CuGeSiZr (P4/nmm) by MS-B86bl => volume 16 Å³/atom
3R-niobium disulfide by r²SCAN+D3(BJ) => volume 19 Å³/atom